Computed values

With r2SCAN+rVV10, we obtain for the reaction O-H* + SiMe3(NEt2) → O-SiMe3* + HNEt2 (SiMe3(NEt2) = (diethylamino)trimethylsilane) on amorphous SiO2 with 4.1 OH per nm² (1.45 nm² cell) (remark: this method missed its lab check on barriers; one patch of a glass that a learned potential made; the reference surface relaxed to a lower form; the slab has a lower form) a saddle-point energy relative to the isolated reactants of -0.66 eV and a largest step barrier relative to a minimum on the path of 0.62 eV.
Calculations on the reaction Ru(tmm)(CO)3 → C7H5O3Ru* + H* (by C-H scission; Ru(tmm)(CO)3 = tricarbonyl(trimethylenemethane)ruthenium) at a full inhibitor layer of methanethiol (bound by MeSH → CH3S* + ½ H2; 6.3 per nm²), less one molecule per cell, on clean Ru(0001) surface (1.57 nm² of surface per supercell) with optB88-vdW//r2SCAN+rVV10 (remark: not checked against measurements; an unconfirmed saddle; the inhibitors move aside, over an unknown barrier) yield a saddle-point energy relative to the isolated reactants of 0.41 eV, an Ea from the adsorbed state of 1.09 eV and a ΔETS, inhibited minus uninhibited surface, each at its best site of 3.13 eV.
With ωB97M-V//r2SCAN+rVV10, we obtain for the reaction N-H* + Hf(MeCp)2Me(OMe) → N-Hf(MeCp)2(OMe)* + CH4 (Hf(MeCp)2Me(OMe) = methoxo(methyl)bis(methylcyclopentadienyl)hafnium) at a full inhibitor layer of butanal (bound by butanal → C4H8O*; 0.9 per nm²) on a-Si₃N₄ slab terminated by NH₂ (4.3 nm⁻²) and NH (4.3 nm⁻²) (1.16 nm² of surface per supercell) (remark: not checked against measurements; its edge-sharing tetrahedra may be unusually reactive; one patch of a glass that a learned potential made; the slab has a lower form) a saddle-point energy relative to the isolated reactants of -0.08 eV, an Ea from the adsorbed state of 1.17 eV, a ΔETS, inhibited minus uninhibited surface, each at its best site of -0.05 eV, a ΔEr for forming the adsorbed products from the non-interacting reactants of -2.11 eV and a ΔE_rxn (separated reactants → separated products) of -1.93 eV.
Calculations on the reaction [C2H3O2]* + MoCp2H2 → H* + [C2H3O2]MoH(C5H5)2* (MoCp2H2 = bis(cyclopentadienyl)dihydridomolybdenum) at a full inhibitor layer of acetic acid (bound by AcOH → C2H3O2* + ½ H2; 7.4 per nm²) on clean W(110) surface (1.48 nm² of surface per supercell) with r2SCAN+rVV10 (remark: not checked against measurements; from a constrained structure, not a true saddle) yield a saddle-point energy relative to the isolated reactants of 8.80 eV and an Ea from the adsorbed state of 9.31 eV.